Calculations on ScInS₃ (space group P3m1, trigonal) with PBE+D3(BJ) yield a formation energy of -1.18 eV per atom.
With PET-OMat-S (machine-learned potential), we obtain for LaAu₃GaAl (space group P2/m, monoclinic) a formation energy of -0.63 eV per atom.